Crystal & Space group & Case & Theory & Isotropic surface stress f (tensile positive) [N/m] \\
\hline
SrPb & Cmcm & (001) facet, SrPb termination above SrPb & r2SCAN & 1.4 \\
Pt3Ge & I4/mcm & (001) surface, ending in half a plane of Pt over PtGe & r2SCAN & 0.4 \\
Bi$_{12}$NiO$_{20}$ & I23 & (301) facet, Bi termination above Bi and 3 O & r2SCAN & -0.1 \\
NbS$_2$Cl$_2$ & C2/m & (010) facet, 2 Cl termination above Nb & r2SCAN+rVV10 & 0.1 \\
MnCo$_2$Al$_4$ & R$\bar{3}$m & (01$\bar{1}$2) facet, half a layer of Mn termination above Al & r2SCAN & 1.7 \\
Gd$_2$Mo$_4$O$_{15}$ & P$\bar{1}$ & (1$\bar{1}$0) facet, O termination above Gd and O & r2SCAN & 0.5 \\
In$_3$AlSb$_4$ & I$\bar{4}$2m & (101) facet, half a layer of In termination above Sb & r2SCAN+rVV10 & 1.7 \\
HoPd2Sn & Fm-3m & (111) surface, ending in half a plane of Sn over Pd & r2SCAN & 1.2 \\
ScPtGa2 & Cmcm & (010) surface, ending in Sc over 2 Ga & r2SCAN & 0.9 \\
C1b MnPtSb & - & (110) facet, MnPtSb termination above MnPtSb & r2SCAN & 1.0 \\
In$_4$SbAs$_3$ & P$\bar{4}$3m & (100) facet, half a layer of SbAs termination above 2 In & r2SCAN+rVV10 & 1.0 \\
GeVO$_2$ & R$\bar{3}$m & (01$\bar{1}$2) facet, O termination above GeV & r2SCAN & -0.3 \\
BaIn$_2$P$_2$ & P6$_3$/mmc & (10$\bar{1}$0) facet, In (out of InP) termination above P (out of InP) and Ba & r2SCAN+rVV10 & 0.3 \\
TiNb$_3$O$_6$ & R$\bar{3}$ & (21$\bar{3}$4) facet, TiO$_2$ (out of TiNb$_3$O$_6$) termination above NbO$_2$ (out of TiNb$_3$O$_6$), TiNb$_2$O$_4$ (out of TiNb$_3$O$_6$), Nb$_3$O$_4$ (out of TiNb$_3$O$_6$) and TiNb$_3$O$_6$ & r2SCAN+U & 0.1 \\
BaSrMg$_2$ & Fm$\bar{3}$m & (100) facet, half a layer of Mg termination above BaSr & r2SCAN & 0.3 \\
NbV2B4 & Immm & (112) surface, ending in B over VB & r2SCAN & 3.4 \\
CsGdS$_2$ & R$\bar{3}$m & (0001) facet, half a layer of Cs termination above S & r2SCAN+rVV10 & 0.2 \\
Ni$_4$Pt & I4/m & (101) facet, Ni termination above Ni and Pt & r2SCAN & 1.0 \\
C$_4$H$_{14}$Br$_4$N$_2$Pb & P$\bar{1}$ & ($\bar{1}$11) facet, Br termination above HBr & r2SCAN+rVV10 & 0.2 \\
Fe$_4$AlSi$_3$ & P4/mmm & (001) facet, half a layer of AlSi termination above 2 Fe & r2SCAN & 2.1 \\
LaOS & Cmce & (110) surface, ending in La over S & r2SCAN & 0.1 \\
SrCa$_4$Se$_5$ & C2/m & (101) facet, SrCa$_4$Se$_5$ termination above SrCa$_4$Se$_5$ & r2SCAN+rVV10 & 0.9 \\
Cu$_2$MgSiS$_4$ & I$\bar{4}$2m & (001) facet, half a layer of Cu termination above 2 S & r2SCAN & -0.1 \\
Ir$_4$Ge$_5$ & P$\bar{4}$c2 & (001) facet, half a layer of IrGe$_2$ termination above Ir & r2SCAN & -0.8 \\